Computed values

When 4H-SiC is calculated with diffusion Monte Carlo on cohesion (with LDA's fixed nodes), the cohesive energy E_coh from diffusion quantum Monte Carlo is 6.52 eV atom⁻¹. When SiC (phase not stated) is measured, the cohesive energy is 1230 kJ/mol (enthalpy of atomization).
When monoclinic YSb3Se6 (space group P21/m, No. 11) is calculated with diffusion Monte Carlo on cohesion (with LDA's fixed nodes), the cohesive energy E_coh from diffusion quantum Monte Carlo is 3.383 eV atom⁻¹.
When SrZrO3 (space group Pnma) is calculated with diffusion Monte Carlo on cohesion (with LDA's fixed nodes), the cohesive energy E_coh from diffusion quantum Monte Carlo is 6.845 eV atom⁻¹.
We ran diffusion Monte Carlo on cohesion (with LDA's fixed nodes) on antifluorite Rb2O and found that its cohesive energy E_coh from diffusion quantum Monte Carlo is 2.549 eV atom⁻¹. When it is measured, the cohesive energy is 2.58 eV per atom (heats of formation).
When orthorhombic (BrOF2)(PF6) (space group Pna21, No. 33) is calculated with diffusion Monte Carlo on cohesion (with LDA's fixed nodes), the cohesive energy E_coh from diffusion quantum Monte Carlo is 3.01 eV atom⁻¹.
We ran diffusion Monte Carlo on cohesion (with LDA's fixed nodes) on monoclinic Ca4AsI5 (space group C2/m, No. 12) and found that its cohesive energy E_coh from diffusion quantum Monte Carlo is 3.54 eV atom⁻¹.
We ran diffusion Monte Carlo on cohesion (with LDA's fixed nodes) on trigonal Ba3Si6O12N2 (space group P-3, No. 147) and found that its cohesive energy E_coh from diffusion quantum Monte Carlo is 6.29 eV atom⁻¹.
We ran diffusion Monte Carlo on cohesion (with LDA's fixed nodes) on AlVO4-type AlPO4 and found that its cohesive energy E_coh from diffusion quantum Monte Carlo is 5.91 eV atom⁻¹.
When beta-C3N4 is calculated with diffusion Monte Carlo on cohesion (with LDA's fixed nodes), the cohesive energy E_coh from diffusion quantum Monte Carlo is 5.49 eV atom⁻¹.
When monoclinic BaSc2O4 (space group C2/c, No. 15) is calculated with diffusion Monte Carlo on cohesion (with LDA's fixed nodes), the cohesive energy E_coh from diffusion quantum Monte Carlo is 6.55 eV atom⁻¹.